DFT results

Crystal; Space group; Method; dNN(Li–S) [Å]; dNN(Np–S) [Å]; dNN(Cs–S) [Å]
CsLiNpS3; Cmcm; r2SCAN+rVV10; 2.39; 2.71; 3.53